DFT (r2SCAN) gives tetragonal MgTiPt4Zn2 [#123] a DOS at the Fermi level of 0.34 per eV per atom.

DFT (r2SCAN) gives tetragonal Sc2ZrTiO [#123] a DOS at the Fermi level of 0.78 per eV per atom.